{"compound": "cubic SnGaAu", "space_group": "F4̄3m, no. 216", "method": "r2SCAN", "⟨q_Bader⟩(Au) [e]": -1.05, "⟨q_Bader⟩(Ga) [e]": 0.43, "⟨q_Bader⟩(Sn) [e]": 0.62}
{"compound": "trigonal AlSiPS", "space_group": "P3m1, no. 156", "method": "r²SCAN+rVV10", "C11 [GPa]": 148, "C12 [GPa]": 32.8, "C13 [GPa]": 10.8, "C33 [GPa]": 29.3, "C44 [GPa]": 7.1, "C14 [GPa]": -4.3}
{"compound": "tetragonal FeCrNbTa", "space_group": "P4mm, no. 99", "method": "r2SCAN", "logarithmic derivative of the magnetic moment with respect to volume": 4.86, "K [GPa]": 194}
{"compound": "RuAl3", "space_group": "P42/mnm", "method": "r2SCAN", "4d orbital population per Ru atom (occupied states)": 7.7, "DOS-weighted average of E − E_VBM over occupied Ru 4d states [eV]": -2.85, "3p orbital population per Al atom (occupied states)": 1.9, "DOS-weighted average of E − E_VBM over occupied Al 3p states [eV]": -3.50}
{"compound": "triclinic C₁₈H₁₀Cl₈CuF₄N₂S₂", "space_group": "P1̄, no. 2", "method": "r²SCAN + SOC", "copper orbital moment m_orb for the [−0.32 1 0.22] spin direction [μ_B]": 0.014, "copper orbital moment m_orb for the [1 0.61 −0.77] spin direction [μ_B]": 0.024}
{"compound": "Cd3Ga2Te6", "space_group": "C2", "method": "r²SCAN+rVV10", "shortest Ga–Te distance [Å]": 2.60, "shortest Cd–Te distance [Å]": 2.79}
{"compound": "monoclinic RhTeAt", "space_group": "C2/m, no. 12", "method": "HSE06", "calculated Eg [eV]": 0.47}
{"compound": "Ni₂SiO₄ olivine", "method": "r²SCAN+U shifted to the HSE06 gap", "n(0)": 1.83, "high-frequency dielectric constant": 3.36, "index of refraction at 589 nm": 1.86, "birefringence Δn at long wavelengths": 0.040, "birefringence Δn at 589 nm": 0.043, "Abbe number (νd)": 46, "expt.": "refractive index 2.019 (orthorhombic, at 589 nm, greatest principal value)"}